First-principles data

r²SCAN on HSE06 geometries gives the nitrogen–chlorine complex (NC–ClC) in 4H-SiC (4H polytype, charge -1, spin 1/2, on the hexagonal site of C and the hexagonal site of C, about C1 symmetry, nucleus: C with 4 Si at 1.88 to 1.89 Å, 4.42 Å from the atom with the most spin) (remark: in a test radical the isotropic part was over 25% off the all-electron value) an isotropic ¹³C hyperfine coupling constant of 24.0 MHz and an anisotropic ¹³C HFC A_aniso (A∥ = A_iso + 2A_aniso) of 1.45 MHz.